Computed values

Q: What does r2SCAN (on a learned potential's structures, which DFT didn't relax again where its forces were small, with any size correction from that potential's own relaxations) give for AgLaO2 (space group R-3m) (ion: Ag, by: vacancy, directions: 1)?
A: The Ag vacancy migration barrier is 0.91 eV.